DFT results

Within r2SCANh, KNbS5 in P21/c, #14 is found to have an electronic permittivity of 5.40, a lowest optical vibration at Γ of 22 cm⁻¹ and a highest vibration at Γ, with the longitudinal shift of 539 cm⁻¹.
Within r2SCAN+rVV10, Nb3C2 in Fddd, #70 is found to have a bulk modulus of 241 GPa.